Crystal & Symmetry & System & Method & Remark & Result \\
\hline
(NH2 + H)/AlN(10-10) (one Al-NH2 bond per top Al, one N-H bond per top N) & - & C atom (in C4H13N2Si; bonded to 3 H and N; one of 4 alike) of the adsorbed product of the step N-H* + SiH(NMe2)3 → N-SiH(NMe2)2* + HNMe2, coverage 1.08 per nm² & HSE06 ΔSCF on r2SCAN+rVV10 geometries & not checked against measurements; the product may have lower forms & C 1s core-level shift relative to C bonded to 3 H and N in gas-phase SiH(NMe2)3 -0.97 eV \\
the reaction H2* → 2 H* on Al/Rh-terminated RhAl(110) precovered with 13.8 H per nm² & - & 1.01 nm² cell & RPBE//rev-vdW-DF2 & getting through the layer probably has a higher barrier & activation energy from the adsorbed reactant 0.30 eV; activation energy of the reverse reaction from the separately adsorbed products 0.17 eV; ETS relative to the gas-phase reactant 0.31 eV \\
clean (001) surface of monoclinic ZrO2 & - & ordered monolayer of the amine C8H19N (R-NH2 → RNH2*, R = octyl) & rev-vdW-DF2 & this kind of calculation missed its lab check; at one density or more, includes a rearrangement of the surface & grafting density that minimizes the energy per molecule (candidates 2.48 and 3.73) 2.48 molecules/nm² \\
amorphous In-Zn-O with In:Zn = 1:1 & - & O atom (bonded to 2 In and 2 Zn; 3.79 Å from the defect) at an O vacancy with one H 3.4 Å away (charge -1; as H on metal; the missing O was bonded to 3 In and 1 Zn; the metals nearest to the vacant site are Zn at 1.6 Å, In at 1.9 Å, In at 1.9 Å, In at 2.8 Å and In at 3.4 Å) & LAK on r2SCAN geometries & such values missed their lab check; a learned potential made the glass; it may ionize in a larger cell; metals trap two of the electrons, and in HSE06 such forms are almost never as stable as charge +1 & C_Q (e²qQ/h) of ¹⁷O 4.39 MHz \\
the reaction 3 Cu(s) + Al(CH3)3(g) → Cu3Al(s) + 3/4 C(s) + 9/4 CH4(g) & - & - & r2SCAN+rVV10//rev-vdW-DF2 & this method missed its lab check, putting depositions too far uphill & electronic energy of reaction -2.12 eV; ΔG_rxn (200 °C, each gas at 1 bar) -2.47 eV; ΔG_rxn (300 °C, each gas at 1 bar) -2.55 eV; ΔG_rxn (400 °C, each gas at 1 bar) -2.61 eV \\
β-gallia & - & point defect As_Ga, on the Ga site with 4 O neighbours at a mean 1.84 Å, net spin 0 μB at charge +2 and 1 μB at charge +1 & HSE06 + one-dimensional multiphonon theory & one charge is never the lowest (negative U); from an extrapolated curve; other routes probably dominate; such values missed their lab check badly, and real capture can be far faster & direct nonradiative multiphonon electron capture cross section at T = 300 K, initial charge state +2 4.4e-15 cm²; direct nonradiative multiphonon electron capture cross section at T = 150 K, initial charge state +2 2.9e-16 cm²; direct nonradiative multiphonon electron capture cross section at T = 450 K, initial charge state +2 2e-14 cm²; electron capture coefficient Cn at 300 K by direct multiphonon capture, initial charge state +2 9.8e-08 cm³/s; Eσ for electron capture near 300 K, initial charge state q = +2 0.11 eV \\
(Ca, Hf) co-doped layered hexagonal GaN with 16.7% Ca and 16.7% Hf on the cation sites, layers held flat & - & clamped to the wurtzite phase's (0001) plane at 0% biaxial strain, one quasi-random Ga32Ca8Hf8N48 cell & r2SCAN+rVV10 & not checked against measurements & energy relative to the wurtzite film 331.8 meV per formula unit \\
hexagonal vanadium disilicide (VSi2) & P6_222, no. 180 & point defect C_i & DFT (PBEsol) & not checked against measurements & defect formation energy relative to the lowest-energy C site at the Si-rich limit where a native defect becomes spontaneous 0.79 eV \\
bare RuAl(110) & - & etch step CF4(g) → CF3 (on 2 Ru) + F (on 1 Al and 1 Ru) (CF4 breaking its C-F bond), 1.00 nm² cell & r2SCAN+rVV10 & not checked against measurements; r2SCAN+rVV10's magnetism here may be an artefact & activation energy from the adsorbed state 1.55 eV; transition-state energy relative to the separated reactants 1.32 eV; effective barrier, defined as the largest rise from any state to a later state 1.55 eV \\
luzonite Ga3AlAs4 & P-43m & Y on Al's site, an ordered alloy & HSE06 hybrid DFT & - & closest yttrium–arsenic distance, charge state 0 2.72 Å; yttrium displacement from the lattice site in the 0 charge state 0.04 Å \\
amorphous In-Zn-O with In:Zn = 1:5 & - & Zn atom (bonded to 5 O; to 4 O without the defect; 2.96 Å from the defect) at an O vacancy with one H 4.0 Å away (charge -1; as H on metal; the missing O was bonded to 4 Zn; the metals nearest to the vacant site are In at 1.9 Å, Zn at 2.0 Å, Zn at 2.0 Å, Zn at 2.0 Å and In at 3.2 Å) & HSE06 on r2SCAN geometries & such values missed their lab check; a learned potential made the glass; it may ionize in a larger cell; metals trap two of the electrons, and in HSE06 such forms are almost never as stable as charge +1 & QCC C_Q for Zn-67 -16.3 MHz \\
N2O* → NO* + N* on Mo(110) precovered with 1.7 C6H6/nm² & - & 1.75 nm² cell & rev-vdW-DF2 & not checked against measurements; an adsorbed state may be short-lived; it may split as it lands & energy of reaction with all species adsorbed separately -2.16 eV \\
monoclinic hafnium dioxide & - & O_i–Zr_Hf complex, charge +1, spin 1/2, about C1 symmetry, nucleus: O with 1 O at 1.37 Å, 1 Zr at 2.18 Å and 2 Hf at 2.58 to 2.78 Å, part of the defect and with the most spin & r2SCAN on HSE06 geometries & this charge is never the stable one & spin density integrated over the atom's Voronoi cell 0.498 electrons \\
reaction Ni(Me-amd)2(g) + 8 N2O(g) → Ni(s) + 4 CO2(g) + 4 HCN(g) + 7 H2(g) + 8 N2(g) & - & Me-amd: N,N'-dimethylacetamidinate & optB88-vdW//rev-vdW-DF2 & this method missed its lab check, putting depositions too far uphill & electronic energy of reaction -12.31 eV; ΔG_rxn (200 °C, each gas at 1 bar) -23.54 eV; ΔG_rxn (300 °C, each gas at 1 bar) -25.45 eV; ΔG_rxn (400 °C, each gas at 1 bar) -27.40 eV \\
amorphous phase of In-Ga-Zn-O with 1:2:1 cation stoichiometry & - & O atom (bonded to 1 In and 2 Ga; 3.07 Å from the defect) at interstitial H (charge -1; as H on metal; nearest metals Ga at 1.6 Å, Ga at 1.8 Å, Ga at 2.8 Å, In at 3.0 Å and Ga at 3.2 Å) & r2SCAN meta-GGA & not checked against measurements; a learned potential made the glass; usually not the lowest form at this charge; without the cell's charged background, about 0.2 eV higher per unit of positive charge; with the core hole its sign may differ & initial-state ΔBE(O 1s) vs. the O mean in the defect-free film -0.46 eV; initial-state contribution to the O 1s binding energy shift, referenced to the same atom with no defect present -0.19 eV \\
lone Sn adatom at a step of Rh(100) whose edge runs along a close-packed row & - & - & transition-state theory on RPBE with PBEsol's prefactor & the same calculation in r2SCAN+rVV10 missed its lab check on barriers & step-down hop rate per path at 25 °C 0.00099 s⁻¹; step-down hop rate per path at 100 °C 1.2 s⁻¹; step-down hop rate per path at 250 °C 4300 s⁻¹; step-down hop rate per path at 400 °C 390000 s⁻¹ \\
reaction Mo(C6H6)2* → Mo(cyclo[CCHCHCHCHCH])(C6H6)* + H* on Si-terminated tetragonal MoSi2(112) precovered with 1.2 C6H6 per nm² & - & 1.65 nm² cell & RPBE//rev-vdW-DF2 & an adsorbed state may be short-lived; the reactant is unbound in this method, so this means little & activation energy from the adsorbed reactant 1.22 eV \\
amorphous SiO2 slab bearing 4.1 OH per square nanometer of surface & - & band of the torsion of OH bonded to Si (mixed with the motion of the slab's own bonds; skeletal bend at Si bonded to four O; one mode per cell) at the reacting site before the step O-H* + (O)2Hf(C5H5)(NMe2)* → (O)3Hf(C5H5)* + HNMe2 (earlier: HfCp(NMe2)3 binds at O-H and loses NMe2 as HNMe2, then the grafted group loses NMe2 as HNMe2 to another O-H), 1.5 nm² cell & r2SCAN+rVV10 & not checked against measurements; one small patch, and a learned potential made the glass; less sure, as it couples to atoms that were held & infrared intensity per cell for polarization perpendicular to the surface 3.3 km/mol \\
gallium(III) nitride (GaN) & - & V_Ga–Mn_Ga complex, charge -2, spin 3/2, about Cs symmetry, nucleus: Ga with 4 N at 1.92 to 1.96 Å, 3.17 Å from the atom with the most spin, mean of 2 alike & HSE06 hybrid DFT & may be spin-contaminated; the isotropic part lacks core polarization & ⁶⁹Ga principal hyperfine coupling constant (smallest in magnitude) 46.3 MHz; middle principal value of A(⁶⁹Ga) by magnitude 46.7 MHz; largest-magnitude principal value of the ⁶⁹Ga hyperfine tensor 53.2 MHz \\
bare (111)-oriented platinum surface & - & surface Pt atom (bonded to 9 Pt, and to C of the adsorbate; 0.1 Å above the adsorbate-free surface's top heavy atom; one of 5 alike) beside the adsorbed product of the step W(CO)6 → W(CO)5* + CO*, coverage 0.94 per nm² & r2SCAN ΔSCF on r2SCAN+rVV10 geometries & its lab check passed, but had no case like this; the program warned about the relaxation's electronic state; the product may have lower forms & Pt 4f7/2 binding energy (referenced to the Fermi level, calibrated to one measured line) 71.17 eV; ΔBE(Pt 4f7/2) vs. the substrate peak 0.11 eV; initial-state contribution to the Pt 4f7/2 core-level shift relative to the substrate peak -0.23 eV; Pt 4f7/2 final-state shift vs. the substrate line 0.34 eV \\
Si(100)-2×1 saturated with one OH and one H per dimer (OH groups aligned on one side of the row) & - & band of the symmetric Hf-O stretch of O bonded to Hf and Si (mixed with the Si-O stretch of O bonded to Hf and Si; one mode per cell) at the reacting site after the step O-H* + O-HfCl3* → (O)2HfCl2* + HCl (earlier: HfCl4 binds at O-H and loses Cl as HCl), 1.2 nm² cell & rev-vdW-DF2 & not checked against measurements; the product may have lower forms & infrared intensity per cell for polarization perpendicular to the surface 0.0 km/mol \\
2H-MoS2 & P63/mmc & Se on S's site next to interstitial H, 2H polytype, at the measured lattice, charge 0, C1 symmetry, local vibrational mode: the highest of 3, mainly a stretch of S-H & HSE06 hybrid DFT & - & mode frequency (harmonic) 2235 1/cm \\
indium(III) phosphide (InP) & - & point defect Os_In, charge +1, atom: In with 4 P at 2.55 to 2.64 Å, 4.1 Å from the defect & r2SCAN ΔSCF & such values missed their lab check, which had only other elements; one k-point can split like atoms by about 0.3 eV & binding-energy shift of the In 3d photoemission peak from its position in the defect-free material 0.17 eV; In 3d initial-state CLS vs. defect-free bulk 0.24 eV; final-state contribution to the In 3d core-level shift relative to the perfect crystal -0.07 eV \\
amorphous In-Zn-O with In:Zn = 2:1 & - & O atom (bonded to 3 In and 1 Zn; 2.87 Å from the defect) at an O vacancy (charge +2; the missing O was bonded to 4 In; nearest metals In at 2.3 Å, In at 2.4 Å, In at 2.5 Å, In at 2.8 Å and Zn at 3.4 Å) & r2SCAN meta-GGA & such values missed their lab check; a learned potential made the glass & C_Q (e²qQ/h) of ¹⁷O -3.55 MHz; quadrupolar asymmetry parameter ηQ 0.18 \\